Calculated properties

According to r²SCAN+D3(BJ), monoclinic HfZrV2Se8 (space group P2/m, no. 10) (under 4 GPa) has a net magnetic moment μ of 0.18 Bohr magnetons per atom. At the PBE0@PBE level, In4AlPAs4 (space group Cm) shows a calculated lowest direct band-gap energy E_dir of 1.450 eV. At the EAM (force field) level, orthorhombic CoPdNi3 (space group Imm2, no. 44) shows a polycrystalline shear modulus in the Voigt-Reuss-Hill approximation of 59.54 GPa, a Young's modulus E in the Hill approximation of 158.9 GPa, a Poisson's ratio νH in the Hill approximation of 0.335, an aggregate compressional wave velocity VP of 5.008 km/s, a polycrystalline transverse sound velocity of 2.496 km/s and a Debye temperature ΘD from the average sound velocity of 365.6 K. At the r2SCAN level, monoclinic Cs2KRbTe6 (space group Cm, no. 8) shows an enthalpy of formation of -0.89 eV atom⁻¹.